Simulation summary

the bcc Mo(110) / Mo-terminated A15 Mo3Si(001) junction, listed from the bottom up, matched at 20:6 surface cells, strained by up to 2%, each crystal's close-packed rows turned from the last one's by 10° | PBEsol (remark: the same calculation in r2SCAN missed its lab check; an idealized interface) | Mo/Mo₃Si work of adhesion, Mo lower and Mo₃Si upper: 5.01 J/m²
the bcc Mo(110) / B20 PtAl(001) junction, listed from the bottom up, matched at 20:6 surface cells, strained by up to 1%, each crystal's close-packed rows turned from the last one's by 6° | r2SCAN (remark: this method missed its lab check; an idealized interface) | Mo/PtAl work of adhesion, Mo lower and PtAl upper: 3.00 J/m²
bcc Mo(110) / one sheet of graphene / fcc Cu(111) junction, listed from the bottom up, matched at 7:9:9 surface cells, strained by up to 2.4%, each crystal's close-packed rows turned from the last one's by 6° then 0°, taking the sheet's zigzag rows | rev-vdW-DF2 (remark: the same calculation in r2SCAN missed its lab check; an idealized interface) | work of adhesion (between the lower Mo and the graphene): 1.39 J/m² | work of adhesion (between the graphene and the upper Cu): 0.51 J/m²
hcp Ru(0001) / Mo-terminated W5Si3-type Mo5Si3(110) junction, listed from the bottom up, matched at 16:3 surface cells, strained by up to 1.3%, each crystal's close-packed rows turned from the last one's by 9° | RPBE (remark: the same calculation in r2SCAN missed its lab check; an idealized interface; a lower structure may exist) | Ru/Mo₅Si₃ work of adhesion, Ru lower and Mo₅Si₃ upper: 4.13 J/m²
coincidence interface of Ru(0001) with N-terminated wurtzite AlN(000-1), matched at 4:3 surface cells, rotated by 30°, AlN strained by 0.5% and 0.5% | r2SCAN+rVV10 (remark: the same calculation in r2SCAN missed its lab check; an idealized interface) | work of adhesion per unit area: 4.11 J/m²
the bcc Mo(110) / bcc W(110) junction, the lowest in energy of 3 small samples, listed from the bottom up, strained by up to 0.3%, close-packed rows parallel, with about 25% of the atoms exchanged at random between the two interfacial planes | r2SCAN (remark: this method missed its lab check; the mixing is imposed, and needn't be stable) | work of adhesion of tungsten on molybdenum, including the energy of demixing: 6.60 J/m²
coherent interface of C54 TiSi2(001) with Al-terminated α-Al2O3(0001), matched at 1:1 surface cells, rotated by 0.1°, Al2O3 strained by 0.4% and -0.2%, with a the shortest axis and c the longest | r2SCAN+rVV10 (remark: the same calculation in r2SCAN missed its lab check; an idealized interface; a lower structure may exist; the interface was relaxed in a higher electronic state) | work of adhesion per unit area: 1.54 J/m² | W_sep for adhesive failure, both faces keeping their interfacial atoms: 1.94 J/m²
Mo(110) under a methylated silica monolayer that faces it with 2 methyl groups and 2 hydroxyl groups per Si8O12 cell, a model of a low-k dielectric | r2SCAN+rVV10 (remark: not checked against measurements; an idealized interface) | work of adhesion per unit area: 0.292 J/m²
the bcc W(110) / 1 atomic plane of bcc Ta(110) / bcc W(110) junction, listed from the bottom up, strained by up to 2.7%, close-packed rows parallel | r2SCAN (remark: this method missed its lab check; an idealized interface) | Wad (Ta/upper W): 6.58 J/m²
ZrN(001)/Rh(111) (rock-salt/fcc) heterostructure, listed from the bottom up, matched at 3:5 surface cells, strained by up to 1.2%, each crystal's close-packed rows turned from the last one's by 14° | RPBE (remark: the same calculation in r2SCAN missed its lab check; an idealized interface) | work of adhesion per unit area for rhodium atop ZrN: 2.04 J/m²
Mo (bcc)–ZrSi₂ (C49) heterojunction with (110)/(001) interface planes, listed from the bottom up, matched at 12:3 surface cells, strained by up to 1.9%, each crystal's close-packed rows turned from the last one's by 17° | RPBE (remark: the same calculation in r2SCAN missed its lab check; an idealized interface) | Mo/ZrSi₂ work of adhesion, Mo lower and ZrSi₂ upper: 3.02 J/m²
bcc Mo(110) / 4 atomic planes of bcc Ta(110) / bcc W(110) junction, listed from the bottom up, strained by up to 2.7%, close-packed rows parallel | r2SCAN (remark: this method missed its lab check; an idealized interface) | work of adhesion (between the lower Mo and the Ta): 6.00 J/m² | Wad (Ta/upper W): 6.45 J/m²
face-centred cubic Ir(111) contact with a 3-atomic-layer rocksalt-structure TiN(111) interlayer, N-terminated, listed from the bottom up, matched at 16:13:16 surface cells, strained by up to 0.5%, each crystal's close-packed rows turned from the last one's by 14° then 14°, the two leads aligned | r2SCAN (remark: this method missed its lab check; an idealized interface) | thermodynamic work of adhesion, upper iridium on TiN: 2.72 J/m²
the C11b WSi2(110) / 7 atomic planes of N-terminated rock-salt TiN(111) / C11b WSi2(110) junction, listed from the bottom up, matched at 3:7:3 surface cells, strained by up to 1%, each crystal's close-packed rows turned from the last one's by 19° then 19° | PBEsol (remark: the same calculation in r2SCAN missed its lab check; an idealized interface) | Wad (TiN/upper WSi₂): 3.24 J/m²
the bcc W(110) / δ-Ni2Si(010) junction, listed from the bottom up, matched at 9:2 surface cells, strained by up to 2.1%, each crystal's close-packed rows turned from the last one's by 6° | r2SCAN (remark: this method missed its lab check; an idealized interface) | W/Ni₂Si work of adhesion, W lower and Ni₂Si upper: 4.46 J/m²
the hcp Ru(0001) / 1 atomic plane of bcc Ta(110) / hcp Ru(0001) junction, listed from the bottom up, matched at 11:9:11 surface cells, strained by up to 0.1%, each crystal's close-packed rows turned from the last one's by 5° then 5° | PBEsol (remark: the same calculation in r2SCAN missed its lab check; an idealized interface) | Wad (Ta/upper Ru): 5.64 J/m²
the bcc Mo(110) / C11b MoSi2(110) junction, listed from the bottom up, matched at 10:4 surface cells, strained by up to 0.7%, each crystal's close-packed rows turned from the last one's by 4° | RPBE (remark: the same calculation in r2SCAN missed its lab check; an idealized interface) | Mo/MoSi₂ work of adhesion, Mo lower and MoSi₂ upper: 3.72 J/m²
coincidence interface of RuAl(110) with Ta-terminated WC-type TaN(0001), matched at 6:10 surface cells, rotated by 24.7°, TaN strained by 1.6% and -0.5% | r2SCAN (remark: this method missed its lab check; an idealized interface) | work of adhesion per unit area: 5.07 J/m²
coincidence interface of Ru(0001) with two sheets of graphene, matched at 13:16 surface cells, rotated by 13.9°, graphene strained by -1% and -1% | RPBE+D4 (remark: the same calculation in r2SCAN missed its lab check; an idealized interface; a lower structure may exist; its dispersion energy is unsure) | work of adhesion per unit area: 0.88 J/m²
fcc-Rh(111)/bcc-Ta(110) (7 ML)/fcc-Rh(111) junction, listed from the bottom up, matched at 11:9:11 surface cells, strained by up to 0.4%, each crystal's close-packed rows turned from the last one's by 5° then 5°, the two leads aligned | PBEsol (remark: the same calculation in r2SCAN missed its lab check; an idealized interface) | Wad (Ta/upper Rh): 5.72 J/m²
the fcc Rh(111) / 4 atomic planes of rock-salt HfN(001) / fcc Rh(111) junction, listed from the bottom up, matched at 5:3:5 surface cells, strained by up to 1.9%, each crystal's close-packed rows turned from the last one's by 14° then 14°, the two leads twinned | PBEsol (remark: the same calculation in r2SCAN missed its lab check; an idealized interface) | thermodynamic work of adhesion, upper rhodium on HfN: 2.88 J/m²
C40 NbSi2(0001) / 7 atomic planes of N-terminated rock-salt TiN(111) / C40 NbSi2(0001) junction, listed from the bottom up, matched at 3:7:3 surface cells, strained by up to 3.3%, each crystal's close-packed rows turned from the last one's by 17° then 17° | RPBE (remark: the same calculation in r2SCAN missed its lab check; an idealized interface) | Wad (TiN/upper NbSi₂): 2.05 J/m²
bcc Mo(110) / D513 Cu2Al3(11-20) junction, listed from the bottom up, matched at 11:2 surface cells, strained by up to 2.3%, each crystal's close-packed rows turned from the last one's by 9° | PBEsol (remark: the same calculation in r2SCAN missed its lab check; an idealized interface; a lower structure may exist) | Mo/Cu₂Al₃ work of adhesion, Mo lower and Cu₂Al₃ upper: 3.53 J/m²
fcc-Rh(111)/bcc-Mo(110) (7 ML)/fcc-Rh(111) junction, listed from the bottom up, matched at 6:5:6 surface cells, strained by up to 3%, each crystal's close-packed rows turned from the last one's by 19° then 19°, the two leads twinned | r2SCAN (remark: this method missed its lab check; an idealized interface; it has moments that may be an artifact) | Wad (Mo/upper Rh): 4.88 J/m²